Simulation summary

crystal; symmetry; system; theory; remark; result
wurtzite gallium(III) nitride; No. 186; Cd–Ca complex (Cd_Ga–Ca_Ga), charge -1, spin 1/2, about Cs symmetry, nucleus: Ga with 4 N at 1.90 to 1.96 Å, 3.55 Å from the atom with the most spin, mean of 2 alike; PBEsol on HSE06 geometries; the isotropic part lacks core polarization; "isotropic hf interaction constant a of ⁶⁹Ga -15.2 MHz; ⁶⁹Ga anisotropic hyperfine parameter b (A∥ = a + 2b) 0.19 MHz"
zincblende gallium(III) phosphide; -; H–vacancy complex (H_i–Va_Ga), charge 0, spin 1, about C3v symmetry, nucleus: P with 4 Ga at 2.36 to 2.38 Å, 3.91 Å from the atom with the most spin, mean of 6 alike; DD-PBE0 on HSE06 geometries; -; integrated spin magnetization in the atom's Voronoi volume 0.043 electrons